First-principles data

We ran PBEsol on a (0001)-oriented CuNi₃Co₂ surface (P-3m1) (6.1 Å film) (remark: doubtful) and found that its spin polarisation near the Fermi level is -69.78 %.

When vanadium substituting for In in Ni3Sn-type InNi₃ (1 in 6) is calculated with r2SCAN, the spin polarisation near the Fermi level is -27.04 %, the net spin moment of the cell is 2.285 μB and the largest spin moment on one atom is 0.419 μB.

We ran r2SCAN on Au_Ni (site 2 of 2) in Cu₅Ni₃Pt₂ (P-6m2) (11.1% Au) (remark: doubtful: the cells may be in different spin or electronic states, so their differences needn't come from the stated change) and found that its spin polarisation near the Fermi level is -22.77 % and its net spin moment of the cell is 1.405 μB.

When Co_Ir in Pd₇Ir (Fm-3m) (1 in 4) is calculated with r2SCAN, the spin polarisation near the Fermi level is -26.85 %, the net spin moment of the cell is 14.86 μB and the largest spin moment on one atom is 2.341 μB.